Ta$_{2}$NbVO$_{10}$ (Pm)
functional: HSE
mean distance from Nb to its 5 nearest neighbours: 1.915 Å
mean distance from V to its 5 nearest neighbours: 1.798 Å